Calculated properties

crystal & case & theory & remark & harmonic frequency ω [cm^-1] & harmonic frequency with H replaced by D [cm^-1] \\
\hline
α-cristobalite SiO2(101) surface with 4.9 single silanol groups per nm² & band of the Si-O stretch of OH bonded to Si (one mode per cell) at the reacting site after the step O-HfCl3* + MeOH → O-HfCl2(OMe)* + HCl (earlier: HfCl4 binds at O-H and loses Cl as HCl), slab model with a cell area of 1.6 nm² & r2SCAN+rVV10 & such values missed their lab check in r2SCAN+rVV10; the product may have lower forms & 956 & 959 \\